DFT results

monoclinic VMo2NbS8 (Cm), neutral vanadium-on-Mo antisite defect (site 1 of 2), 24-atom cell; HSE06+D3(BJ); DOS within ~0.4 eV of EF 0.140 states/eV per atom; spin polarization around the Fermi energy -26.48 %; total spin moment ms of the cell 4.479 μ_B; maximum site-projected spin moment 1.191 μ_B
YCoSi (P4/nmm), neutral Si-on-Co antisite, 24-atom cell; HLE17; DOS within ~0.4 eV of EF 0.688 states/eV per atom; spin polarization around the Fermi energy 18.24 %; total spin moment ms of the cell 6.334 μ_B; maximum site-projected spin moment 0.660 μ_B